Computed values

BN [F-43m], at 4 GPa; PBEsol; calculated E_gap 4.4 eV [experiment: BN (zincblende, F-43m) at ambient pressure: band gap = 6.3 eV (single crystal, indirect, band edge emission)]
hexagonal BaAu2 [#191], +1% biaxial strain in the (10-10) plane, other dimensions held; LDA; density of states within about 0.2 eV of the Fermi energy 0.334 states/eV per atom; average band velocity magnitude at EF 6.114 10⁵ m/s
cubic HfNi2 [#227], on the lattice of YNi2; PBEsol; magnetic moment per atom 0.0 Bohr magnetons per atom
rutile-type IrO2; PBEsol; density of states within about 0.2 eV of the Fermi energy 0.483 states/eV per atom; Hill-averaged shear modulus GH 103.0 GPa; aggregate Young's modulus Y (VRH) 277.2 GPa; C11 332.5 GPa; C12 281.5 GPa; C13 220.2 GPa